DFT results

A pair made of a Ba dopant on a Hf site and a Sn dopant on a Hf site in monoclinic HfO$_2$ (P2$_1$/c) (charge -1, spin 1/2, about C1 symmetry, nucleus: Hf with 7 O at 1.98 to 2.34 Å, 2.23 Å from the atom with the most spin) was studied in HSE06 (remark: the isotropic part lacks core polarization), where its principal ¹⁷⁷Hf hyperfine value (smallest in size) equals -19.3 MHz, its principal ¹⁷⁷Hf hyperfine value (middle in size) equals -20.5 MHz and its principal ¹⁷⁷Hf hyperfine value (largest in size) equals -21.8 MHz.